undercoordinated Si atom with three O neighbours near the interface in model 3 of SiO<sub>2</sub> on Si(001), 3.6 Å into the amorphous SiO2 from interface 2, total charge 0, reaction: Si• + H2O → Si-OH + H / LC-ωPBE + transition-state theory with a kT/h prefactor (remark: one path at one site in one model; the released atom ends up bonded, not free; not checked against measurements) / common logarithm of the forward rate coefficient in s⁻¹, with zero-point correction, at 125 °C: 2.4 / common logarithm of the forward rate coefficient in s⁻¹, with zero-point correction, at 400 °C: 6.9
an O vacancy near the interface of amorphous Al2O3 on amorphous InGa3Zn2O8, 1.9 Å into the amorphous Al2O3 from interface 2, total charge +1, reaction: H in the O vacancy → the vacancy + H on a nearby anion / HISS + transition-state theory with a kT/h prefactor (remark: one path at one site in one model; more than one step, with one saddle converged; not checked against measurements) / common logarithm of the forward rate coefficient in s⁻¹, with zero-point correction, at 125 °C: -22.6 / common logarithm of the forward rate coefficient in s⁻¹, with zero-point correction, at 400 °C: -7.9 / log10(k<sub>reverse</sub> [s⁻¹]) at 125 °C, incl. ZPE: 3.9 / log10(k<sub>reverse</sub> [s⁻¹]) at 400 °C, incl. ZPE: 7.8
regular Si-N bond near the interface of nitrided SiO2 on 4H-SiC(11-20), 0.8 Å into the 4H-SiC from interface 1, total charge 0, reaction: among the atoms of Si-N + HF, a step that breaks F-H and forms Si-F and N-H / HISS + transition-state theory with a kT/h prefactor (remark: one path at one site in one model; a more direct path may be much lower; not checked against measurements) / common logarithm of the forward rate coefficient in s⁻¹, with zero-point correction, at 125 °C: -6.3 / common logarithm of the forward rate coefficient in s⁻¹, with zero-point correction, at 400 °C: 1.8 / log10(k<sub>reverse</sub> [s⁻¹]) at 125 °C, incl. ZPE: -0.4 / log10(k<sub>reverse</sub> [s⁻¹]) at 400 °C, incl. ZPE: 5.3
a Si dangling bond (backed by three Si) near the interface of HfO2 on Si(001), 0.7 Å into the Si from interface 2, the lower (001) face of Si against HfO2, total charge 0, reaction: Si• + NH3 → Si-NH2 + H / r2SCAN + transition-state theory with a kT/h prefactor (remark: one path at one site in one model; the released atom ends up bonded, not free; more than one step, with one saddle converged; not checked against measurements) / common logarithm of the forward rate coefficient in s⁻¹, with zero-point correction, at 125 °C: 1.8 / common logarithm of the forward rate coefficient in s⁻¹, with zero-point correction, at 400 °C: 6.6 / log10(k<sub>reverse</sub> [s⁻¹]) at 125 °C, incl. ZPE: -1.4 / log10(k<sub>reverse</sub> [s⁻¹]) at 400 °C, incl. ZPE: 4.7
oxygen vacancy (V_O) close to the interface between amorphous Al<sub>2</sub>O<sub>3</sub> and amorphous InGaZnO<sub>4</sub>, 0.7 Å into the amorphous InGaZnO4 from interface 2, total charge +1, reaction: H in the O vacancy → the vacancy + H on a nearby anion / r2SCAN + transition-state theory with a kT/h prefactor (remark: one path at one site in one model; may include a change elsewhere in the stack; not checked against measurements) / common logarithm of the forward rate coefficient in s⁻¹, with zero-point correction, at 125 °C: -9.8 / common logarithm of the forward rate coefficient in s⁻¹, with zero-point correction, at 400 °C: -0.3 / log10(k<sub>reverse</sub> [s⁻¹]) at 125 °C, incl. ZPE: 4.9 / log10(k<sub>reverse</sub> [s⁻¹]) at 400 °C, incl. ZPE: 8.4
As atom with a dangling bond and two back bonds to Ga near the boundary between Al<sub>2</sub>O<sub>3</sub> and As-terminated (001) GaAs, 0.7 Å into the GaAs from interface 1, the upper As-terminated (001) face of GaAs against Al2O3, total charge 0, reaction: among the atoms of As• + HF, a step that breaks As-As, O-Al and F-H and forms As-H, As-As and Al-F / HSE06 + transition-state theory with a kT/h prefactor (remark: one path at one site in one model; a more direct path may be much lower; an end point may not be fully relaxed; may include a change elsewhere in the stack; not checked against measurements) / common logarithm of the forward rate coefficient in s⁻¹, with zero-point correction, at 125 °C: 9.3 / common logarithm of the forward rate coefficient in s⁻¹, with zero-point correction, at 400 °C: 11.0
oxygen vacancy (V_O) close to the interface between amorphous Al<sub>2</sub>O<sub>3</sub> and amorphous In<sub>3</sub>GaZn<sub>2</sub>O<sub>8</sub>, 2.6 Å into the amorphous In3GaZn2O8 from interface 1, total charge +1, reaction: H in the O vacancy → the vacancy + H on a nearby anion / r2SCAN + transition-state theory with a kT/h prefactor (remark: one path at one site in one model; an end point may not be fully relaxed; may include a change elsewhere in the stack; more than one step, with one saddle converged; not checked against measurements) / common logarithm of the forward rate coefficient in s⁻¹, with zero-point correction, at 125 °C: -2.9 / common logarithm of the forward rate coefficient in s⁻¹, with zero-point correction, at 400 °C: 3.8
near-interface regular In–O bond, a-SiO<sub>2</sub> on a-InGaZnO<sub>4</sub>, 1.8 Å into the amorphous InGaZnO4 from interface 1, total charge 0, reaction: among the atoms of In-O + HF, a step that breaks In-O, In-O, Zn-O, Zn-F, Zn-O and O-H and forms In-O, In-F, Zn-O, Zn-O and O-H / r2SCAN + transition-state theory with a kT/h prefactor (remark: one path at one site in one model; a more direct path may be much lower; may include a change elsewhere in the stack; not checked against measurements) / common logarithm of the forward rate coefficient in s⁻¹, with zero-point correction, at 125 °C: 0.3 / common logarithm of the forward rate coefficient in s⁻¹, with zero-point correction, at 400 °C: 5.7 / log10(k<sub>reverse</sub> [s⁻¹]) at 125 °C, incl. ZPE: -0.6 / log10(k<sub>reverse</sub> [s⁻¹]) at 400 °C, incl. ZPE: 5.2
an N dangling bond (backed by three Ga) near the interface of Si3N4 on the polar faces of GaN, 0.8 Å into the GaN from interface 2, the N face, (000-1), of GaN against Si3N4, total charge 0, reaction: N• + H2 → N-H + H / LC-ωPBE + transition-state theory with a kT/h prefactor (remark: one path at one site in one model; the released atom ends up bonded, not free; the reactants have a lower arrangement; not checked against measurements) / common logarithm of the forward rate coefficient in s⁻¹, with zero-point correction, at 125 °C: 10.8 / common logarithm of the forward rate coefficient in s⁻¹, with zero-point correction, at 400 °C: 11.9
Si dangling bond (backed by two O and one Ge) near the interface of SiO2 on Ge(001), 1.1 Å into the amorphous SiO2 from interface 2, total charge +1, reaction: Si-H + H on an anion → bare Si + H2 / HSE06 + transition-state theory with a kT/h prefactor (remark: one path at one site in one model; the bonds that change differ from those named; the reactants have a lower arrangement; this method missed its lab check) / common logarithm of the forward rate coefficient in s⁻¹, with zero-point correction, at 125 °C: 6.8 / common logarithm of the forward rate coefficient in s⁻¹, with zero-point correction, at 400 °C: 9.5
N3≡Si• dangling bond near the Si<sub>3</sub>N<sub>4</sub>/Al<sub>0.25</sub>Ga<sub>0.75</sub>N polar-face interfaces, 1.0 Å into the amorphous Si3N4 from interface 2, the N face, (000-1), of Al0.25Ga0.75N against Si3N4, total charge 0, reaction: Si• + H2 → Si-H + H / HISS + transition-state theory with a kT/h prefactor (remark: one path at one site in one model; not checked against measurements) / common logarithm of the forward rate coefficient in s⁻¹, with zero-point correction, at 125 °C: 7.5 / common logarithm of the forward rate coefficient in s⁻¹, with zero-point correction, at 400 °C: 9.9
regular network O atom close to the interface of amorphous Al<sub>2</sub>O<sub>3</sub> on amorphous InGaZn<sub>4</sub>O<sub>7</sub>, 0.4 Å into the amorphous Al2O3 from interface 2, total charge +1, reaction: O-H → H on another O, sought towards the channel's middle / HISS + transition-state theory with a kT/h prefactor (remark: one path at one site in one model; not checked against measurements) / common logarithm of the forward rate coefficient in s⁻¹, with zero-point correction, at 125 °C: 10.2 / common logarithm of the forward rate coefficient in s⁻¹, with zero-point correction, at 400 °C: 11.6 / log10(k<sub>reverse</sub> [s⁻¹]) at 125 °C, incl. ZPE: 5.6 / log10(k<sub>reverse</sub> [s⁻¹]) at 400 °C, incl. ZPE: 8.8